Calculated properties

cyclo[CH(SiCl)CHCHCHCH] adsorbed on Si/Ti-terminated C54-TiSi2(131) (axes a < b < c) by optB88-vdW//rev-vdW-DF2 (remark: the same calculation in rev-vdW-DF2 missed its lab check; some starts fell apart, so it may be short-lived) -> energy of formation from HCl(g), SiH4(g), CH4(g) and H2(g) 3.08 eV